Calculated properties

Within r2SCAN linear response, mean field, Sr3FeSbO7 (I4mm) is found to have a T_N^MFA (linear response) of 769 K.

Within r2SCAN linear response, mean field, BaMnBeP$_2$ (P4$_2$/mmc, No. 131) is found to have a T_N^MFA (linear response) of 982 K.

orthorhombic CrSiO3 (Pmma, No. 51) (transition: Néel) was studied in r2SCAN linear response, where its T_N^MFA (linear response) equals 368 K, its Weiss temperature from linear-response exchange parameters equals -347 K, its linear-response magnon bandwidth W equals 50 meV and its magnon velocity from linear response equals 21.1 km/s.

SrFe$_2$Se$_4$ (I4/m, No. 87) was studied in r2SCAN linear response, mean field, where its T_N^MFA (linear response) equals 1732 K.

Within r2SCAN linear response, mean field, SrVHO$_2$ (P4/mmm, No. 123) (transition: Néel) is found to have a T_N^MFA (linear response) of 725 K.

Ba$_2$CrOsO$_6$ (P$\bar{6}$m2, No. 187) was studied in r2SCAN linear response, mean field, where its T_N^MFA (linear response) equals 1020 K.

Within r2SCAN linear response, mean field, lithium manganese(III) oxide (P2$_1$/c, No. 14) is found to have a T_N^MFA (linear response) of 520 K.

Within r2SCAN linear response, mean field, KAg(CO$_3$)F (Ima2, No. 46) is found to have a T_N^MFA (linear response) of 163 K.

BiCuO$_3$ (R3c, No. 161) was studied in r2SCAN linear response, mean field, where its T_N^MFA (linear response) equals 782 K.

iron oxyfluoride (Pca2$_1$, No. 29) (transition: Néel) was studied in r2SCAN linear response, mean field, where its T_N^MFA (linear response) equals 1166 K.

KCuMnS$_2$ (I$\bar{4}$m2, No. 119) was studied in r2SCAN linear response, mean field, where its T_N^MFA (linear response) equals 588 K.

Rb$_3$CrI$_5$Cl (Amm2, No. 38) (transition: Néel) was studied in PBE+U linear response, mean field, where its T_N^MFA (linear response) equals 99 K.

Ca3Fe2O5Br2 (Cmmm) was studied in r2SCAN linear response, mean field, where its T_N^MFA (linear response) equals 1276 K.

Within r2SCAN linear response, cubic perovskite AgNiF$_3$ (transition: Néel) is found to have a T_N^MFA (linear response) of 441 K.

Within r2SCAN linear response, mean field, VRhAs (Pnma) is found to have a T_N^MFA (linear response) of 892 K.

Co$_2$O(PO$_4$) (C2/c, No. 15) (transition: Néel) was studied in r2SCAN linear response, mean field, where its T_N^MFA (linear response) equals 785 K.